Computed values

Q: What does transition-state theory on r2SCAN+rVV10 give for the reaction O-H* + Ru(PhEt)(Et-chd) → O-Ru(Et-chd)(PhEt·H)* (Ru(PhEt)(Et-chd) = (1-ethyl-1,4-cyclohexadiene)(ethylbenzene)ruthenium) on 4H-SiC(0001) slab with every top-layer silicon atom terminated by one OH group (0.98 nm² supercell, gas pressure 10 Pa) (remark: this method missed its lab check on sticking probabilities; a lower path may exist; crowded by its periodic images; on the hexagonally stacked one of this polytype's two terraces; the product can fall back, so it assumes a further step that takes 1 s; with estimated vibrations)?
A: The lg(r_net / s⁻¹) per site, competing pathways excluded, T = 150 °C is -24.1, the lg(r_net / s⁻¹) per site, competing pathways excluded, T = 250 °C is -22.4, the lg(r_net / s⁻¹) per site, competing pathways excluded, T = 350 °C is -21.2 and the lg(r_net / s⁻¹) per site, competing pathways excluded, T = 450 °C is -20.4.